[GGA-PBEsol] tetragonal BaWO4, Gd_W center, 1/4 substitution: lattice parameter c = 12.53 Å, average nearest-neighbor distance at the 4-coordinate dopant site = 2.168 Å, change in cell volume per atom = 0.576 %